Calculated properties

Crystal	System	Theory	Remark	Result
amorphous InGaZnO4 (a-InGaZnO4)	In atom (bonded to 6 O; 3.67 Å from the defect) at an O vacancy (charge +2; the missing O was bonded to 3 In and 1 Zn; nearest metals In at 2.1 Å, Zn at 2.2 Å, In at 2.4 Å, In at 2.9 Å and Ga at 3.0 Å)	LAK on r2SCAN geometries	such values missed their lab check, which had only other elements; a learned potential made the glass	¹¹⁵In NMR quadrupolar coupling parameter C_Q 312 MHz
amorphous 4:2:3 indium-gallium-zinc oxide	In atom (with a share of the trapped electrons; neighbours O at 2.04, 2.13, 2.21 and 2.25 Å; nearest metal In at 2.81 Å; 2.24 Å from the defect) at an O vacancy (charge 0; the missing O was bonded to 4 In; nearest metals In at 2.2 Å, In at 2.2 Å, In at 2.4 Å, In at 2.4 Å and In at 3.1 Å)	HSE06 on r2SCAN geometries	such values missed their lab check, which had only other elements; a learned potential made the glass	¹¹⁵In NMR quadrupolar coupling parameter C_Q -153 MHz; EFG asymmetry parameter η 0.69
amorphous In-Ga-Zn oxide (In:Ga:Zn = 10:1:1)	In atom (bonded to 6 O; 3.65 Å from the defect) at an O vacancy holding one H (charge +1; as H on metal; the missing O was bonded to 4 In; nearest metals In at 2.0 Å, In at 2.3 Å, In at 2.6 Å, In at 2.7 Å and Ga at 3.4 Å)	r2SCAN meta-GGA	such values missed their lab check, which had only other elements; a learned potential made the glass; the sign means little, as η is near 1	¹¹⁵In NMR quadrupolar coupling parameter C_Q -252 MHz; EFG asymmetry parameter η 0.99
amorphous 2:1:1 indium-gallium-zinc oxide	In atom (with a share of the trapped electrons; neighbours O at 2.11, 2.20, 2.32 and 2.56 Å; nearest metal In at 2.90 Å; 4.99 Å from the defect) at an O vacancy holding one H (charge -1; as H on metal; the missing O was bonded to 3 In and 1 Zn; nearest metals Zn at 1.9 Å, In at 2.2 Å, In at 2.2 Å, In at 2.8 Å and Zn at 3.5 Å)	r2SCAN meta-GGA	such values missed their lab check, which had only other elements; a learned potential made the glass; it may ionize in a larger cell; metals trap two of the electrons, and in HSE06 such forms are almost never as stable as charge +1	¹¹⁵In NMR quadrupolar coupling parameter C_Q -335 MHz; EFG asymmetry parameter η 0.53
amorphous 2:2:1 indium-gallium-zinc oxide	In atom (bonded to 6 O at 2.09 to 2.40 Å), defect-free, melt-quenched sample 4	r2SCAN with semicore states	such values missed their lab check, which had only other elements; a learned potential made the glass	¹¹⁵In NMR quadrupolar coupling parameter C_Q 381 MHz
amorphous In2O3	In atom (bonded to 6 O; 3.86 Å from the defect) at an O vacancy (charge +2; the missing O was bonded to 3 In; nearest metals In at 2.1 Å, In at 2.5 Å, In at 3.3 Å, In at 3.4 Å and In at 3.5 Å)	r2SCAN meta-GGA	such values missed their lab check, which had only other elements; a learned potential made the glass; includes a lasting rearrangement of the glass	¹¹⁵In NMR quadrupolar coupling parameter C_Q 166 MHz; EFG asymmetry parameter η 0.52
amorphous 1:2:1 indium-gallium-zinc oxide	In atom (bonded to 6 O at 2.07 to 2.52 Å), defect-free, melt-quenched sample 2	HSE06 on r2SCAN geometries	such values missed their lab check, which had only other elements; a learned potential made the glass	¹¹⁵In NMR quadrupolar coupling parameter C_Q -223 MHz
amorphous 3:1:2 indium-gallium-zinc oxide	In atom (bonded to 5 O; 3.38 Å from the defect) at an O vacancy holding one H (charge +1; as H on metal; the missing O was bonded to 2 In, 1 Ga and 1 Zn; nearest metals Zn at 2.0 Å, In at 2.1 Å, Ga at 2.3 Å, In at 2.5 Å and Zn at 3.2 Å)	r2SCAN meta-GGA	such values missed their lab check, which had only other elements; a learned potential made the glass	¹¹⁵In NMR quadrupolar coupling parameter C_Q 112 MHz; EFG asymmetry parameter η 0.68
a-InZnO (In:Zn = 1:1)	In atom (bonded to 5 O at 2.08 to 2.18 Å), defect-free, melt-quenched sample 2	r2SCAN with semicore states	such values missed their lab check, which had only other elements; a learned potential made the glass; the sign means little, as η is near 1	¹¹⁵In NMR quadrupolar coupling parameter C_Q 196 MHz